Calculated properties

MS-B86bl predicts that tetragonal K2NaAsBr2Cl4 (space group I4/mmm, tetragonal) has a calculated VBM–CBM gap of 3.10 eV.

HSE06 predicts that hexagonal Lu2S (space group P63mc, hexagonal) has a density of states within about 0.2 eV of the Fermi energy of 0.699 states/eV per atom.

PET-OMat-S+D3(BJ) (machine-learned potential) gives rhombohedral CB4Cl6O (space group R3m, rhombohedral) (at 4.5 GPa) (remark: without LO-TO splitting) a highest Γ-point phonon frequency of 2165 cm^-1.

PBEsol predicts that monoclinic Sr2LuSbO6 (space group C2/m, monoclinic) has a lowest optical phonon frequency at Γ (imaginary shown as negative) of 71.42 cm^-1, a relative permittivity εr (electronic contribution, averaged over directions) of 4.144 and an orientationally averaged refractive index in the long-wavelength limit of 2.036.